[r2SCAN with HSE06 band edges] Mg₆GeO₈ (Fm3̄m), point defect Mg_Ge, in the growth that favours it most (remark: further charges may be stable): defect formation energy of the -1 charge state for E_F at the valence band edge = 5.24 eV, defect formation energy of the -2 charge state for E_F at the valence band edge = 8.00 eV
[r2SCAN with HSE06 band edges] YAl3N4 (Cm), interstitial N, in the growth that favours it most: defect formation energy of the +3 charge state for E_F at the valence band edge = -0.34 eV, defect formation energy of the +2 charge state for E_F at the valence band edge = 0.10 eV
[r2SCAN with HSE06 band edges] parascandolaite (KMgF₃), point defect Li_Mg, in the growth that favours it most (remark: further charges may be stable): defect formation energy of the 0 charge state for E_F at the valence band edge = 0.50 eV
[r2SCAN with HSE06 band edges] SrGa₂O₄ (P2₁/c), point defect N_O, site 4e at 0.45 0.14 0.47, in the growth that favours it most: defect formation energy of the +1 charge state for E_F at the valence band edge = 0.31 eV